amorphous phase of In-Ga-Zn-O with 2:1:2 cation stoichiometry, Zn atom (bonded to 5 O; 2.63 Å from the defect) at interstitial H (charge -1; as a hydroxyl; nearest metals In at 2.6 Å, Zn at 2.6 Å, Zn at 2.6 Å, In at 2.7 Å and In at 2.8 Å) by r2SCAN (remark: such values missed their lab check; a learned potential made the glass; it may ionize in a larger cell; metals trap two of the electrons, and in HSE06 such forms are almost never as stable as charge +1) => ⁶⁷Zn quadrupolar coupling constant C_Q 14.0 MHz, asymmetry parameter η of the electric field gradient tensor 0.83
reaction Ru(hfac)2(CO)2* → Ru(hfac)(CO)2* + hfac* on Ru(0001) precovered with 3.8 CO per nm², 1.59 nm² cell, hfac: hexafluoroacetylacetonate by RPBE//rev-vdW-DF2 (remark: a lower path may have been missed; DFT didn't follow the whole path; an earlier saddle may be higher) => transition-state level on the energy profile, with the gas-phase reactant as zero 2.20 eV